DFT results

[r²SCAN] non-crystalline In-Ga oxide of metal composition In:Ga = 1:2, Ga atom (bonded to 5 O; 3.24 Å from the defect) at an O vacancy holding two H (charge 0; as two H on metals; the missing O was bonded to 1 In and 2 Ga; nearest metals Ga at 1.9 Å, In at 2.4 Å, In at 3.1 Å, Ga at 3.3 Å and Ga at 3.4 Å) (remark: such values missed their lab check; a learned potential made the glass; includes a lasting rearrangement of the glass): ⁷¹Ga quadrupole coupling C_Q (eQV_zz/h) = -10.0 MHz, asymmetry parameter η of the electric field gradient tensor = 0.49
[r²SCAN] a-InGaZnO4 (cooling rate 270 K/ps), Ga atom (bonded to 5 O; 3.23 Å from the defect) at interstitial H (charge -1; as H on metal; nearest metals Ga at 1.7 Å, Ga at 1.8 Å, Ga at 2.5 Å, In at 2.8 Å and Ga at 3.2 Å) (remark: such values missed their lab check; a learned potential made the glass; usually not the lowest form at this charge; includes a lasting rearrangement of the glass; the sign means little, as η is near 1): ⁷¹Ga quadrupole coupling C_Q (eQV_zz/h) = -21.9 MHz, asymmetry parameter η of the electric field gradient tensor = 0.96